Computed values

- rhombohedral Ba2CuZn intermetallic (R3m, No. 160), (11-20) surface plane, t_film = 6.7 Å: DFT-r2SCAN (remark: doubtful) density of states within about 0.2 eV of the Fermi level 1.044 states/eV per atom